Computed values

formula  symmetry  case  functional  remark  result
amorphous In-Zn oxide (In:Zn = 1:2)  -  Zn atom (with a share of the trapped electrons; neighbours O at 1.96, 2.01 and 2.04 Å; nearest metal In at 2.61 Å; 1.57 Å from the defect) at an O vacancy (charge 0; the missing O was bonded to 1 In and 3 Zn; nearest metals Zn at 1.6 Å, In at 1.6 Å, Zn at 2.2 Å, Zn at 2.8 Å and In at 3.3 Å)  r²SCAN  not checked against measurements; a learned potential made the glass; it may ionize in a larger cell; with the core hole its sign may differ  initial-state Zn 1s core-level binding energy shift relative to the Zn average in the defect-free film 0.69 eV; initial-state zinc 1s core-electron binding energy minus that of the same atom without the defect 0.55 eV
gaseous SbCl2(NEtMe)  -  name: dichloro(ethylmethylamido)antimony  binary-encounter-Bethe (BEB) theory on Hartree-Fock orbitals with an ωB97M-V threshold  not checked against measurements  total electron ionization cross section at 10 eV 0.217 Å²; total electron ionization cross section at 12 eV 0.763 Å²; total electron ionization cross section at 15 eV 2.77 Å²; total electron ionization cross section at 20 eV 7.37 Å²; total electron ionization cross section at 30 eV 13.9 Å²; total electron ionization cross section at 50 eV 19.2 Å²
non-crystalline In–Ga–Zn oxide with [In]:[Ga]:[Zn] = 2:3:1  -  O atom (bonded to 1 In, 1 Ga and 1 Zn; to 1 In, 1 Ga and 2 Zn without the defect; 3.25 Å from the defect) at an O vacancy with one H 4.2 Å away (charge -1; as H on metal; the missing O was bonded to 2 In and 2 Ga; the metals nearest to the vacant site are In at 1.6 Å, Zn at 1.8 Å, Ga at 1.9 Å, Ga at 3.1 Å and Ga at 3.6 Å)  LAK on r²SCAN geometries  such values missed their lab check; a learned potential made the glass; it may ionize in a larger cell; metals trap two of the electrons, and in HSE06 such forms are almost never as stable as charge +1  ¹⁷O quadrupolar coupling constant C_Q 5.40 MHz
monoclinic hafnium(IV) oxide  P21/c, No. 14  Y–H defect pair (Y_Hf–H_i), net magnetization 0 μB (q = 0), 1 μB (q = -1)  DD-r²SCAN  one charge is never the lowest (negative U); from an extrapolated curve; such barriers missed their lab check, and real ones can be far lower  classical e⁻ capture barrier (CCD curve crossing, q_initial = 0) 0.06 eV; Eb (Marcus), electron capture, q = 0 0.07 eV
monoclinic gallium sesquioxide  -  Re atom occupying a Ga lattice site, Ga site with 6 O ligands, mean bond length 2.00 Å, net spin moment 0 μB when the charge is +4 and 1 μB when it is +3, metastable geometry at charge +4  HISS  such values missed their lab check  Franck–Condon energy EFC in final charge state +4, from the ground-state geometry of initial charge state +3 1.18 eV; Huang–Rhys factor on the q = +4 potential energy surface, starting from the q = +3 structure 36; effective phonon frequency ħΩ for charge state +4 in the +4/+3 configuration coordinate diagram 28 meV; Franck–Condon energy EFC in final charge state +3, from the ground-state geometry of initial charge state +4 1.31 eV; Huang–Rhys factor on the q = +3 potential energy surface, starting from the q = +4 structure 37; effective phonon frequency ħΩ for charge state +3 in the +4/+3 configuration coordinate diagram 31 meV
wurtzite-phase Al0.67Sc0.33N (0001) layer between two grounded Ti-terminated TiN (111) contacts  -  8 cation planes thick, ordered alloy with zigzag chains of the rarer cation, rock-salt TiN strained to fit the film, abrupt single-domain model, with 1 N removed and 1 O added for each outermost cation at its top interface, at the top electrode  r²SCAN+rVV10  this method missed its lab check; the electrode is strained by up to 5.6%; a band edge is near the Fermi level in r2SCAN+rVV10, so carriers may spill into the film; includes any change in the interface's bonding  switching-induced shift of the electron injection barrier (P away from minus toward the electrode) 1.03 eV; screening length λ_eff 0.043 angstrom
the reaction SiH3Cl* → SiH3* + Cl* on Si-terminated MnP-type RhSi(011) (axes b < a < c) precovered with 12.6 Si per nm²  -  1.58 nm² cell  harmonic transition-state theory on optB88-vdW//rev-vdW-DF2  the same calculation in rev-vdW-DF2 missed its lab check on clean surfaces' barriers; the surface itself rearranges; the search may have missed a lower arrangement of the layer  log10 kb (s⁻¹ per site, unit coverages) at 300 °C -0.7
amorphous Ga-Zn-O with Ga:Zn = 1:1  -  O atom (of a hydroxyl; neighbours Ga at 2.05 Å (which has 3 O), Zn at 2.08 Å (4 O), Ga at 2.15 Å (5 O); H at 0.967 Å; 0.97 Å from the defect) at interstitial H (charge -1; as a hydroxyl; nearest metals Ga at 2.5 Å, Ga at 2.6 Å, Zn at 2.6 Å, Zn at 2.9 Å and Zn at 3.4 Å)  r²SCAN ΔSCF  a learned potential made the glass; metals trap two of the electrons; includes a lasting rearrangement of the glass; without the cell's charged background, about 0.2 eV higher per unit of positive charge  O 1s binding energy relative to the average for oxygen in the defect-free film 1.25 eV
beta-Si3N4  P63/m  interstitial Fe, charge +2, 4 unpaired electrons, no free-carrier scattering, 1e20 defects/cm³, averaged over directions  r²SCAN + T-matrix and Boltzmann transport  this method missed its lab check on dopants that give free carriers; the defect's scattering is probably a little low; leaves out scattering by the defect's spin or reorientation; this method makes the pure crystal's conductivity far too high; rough, as an atom is too loosely held to be harmonic  lattice thermal conductivity at 300 K with defect scattering from force-constant changes only (defect mass neglected) 142 W/(m K)
Ag interstitial in amorphous SiOCN with an H content of 11%  -  0 charge state, average over supercells  r²SCAN+rVV10 on r²SCAN geometries  not checked against measurements; the glass is a bond-switching model  Em for migration 10 Å away from the lowest-energy site 1.02 eV
gas-phase ion-pair formation e⁻ + Ti(OMe)4(OMe2) → Ti(OMe)4⁻ + Me2O⁺ + e⁻  -  -  B2GP-PLYP-D3(BJ)//ωB97X-D3(BJ)  not checked against measurements  0 K thermochemical threshold energy 10.06 eV
an extra Hf atom in amorphous HfO2  -  charge +4, mean over cells  HSE06 on r²SCAN geometries  not checked against measurements; a learned potential made the glass; a lower path may be missing; the glass settles at the lowest site, which raises the barrier  Em for migration 10 Å away from the lowest-energy site 5.16 eV